First-principles data

WMoS3Se (P3m1); HSE06; computed widest band gap in the vicinity of the Fermi level 1.242 eV; computed highest occupied to lowest unoccupied eigenvalue gap 1.242 eV
Ti2ZrCN2 (I4mm), (110) surface, 8.7 Å film; vdW-DF-cx (remark: doubtful: it includes the strain energy of another functional's geometry); surface energy per unit area 1.73 J/m^2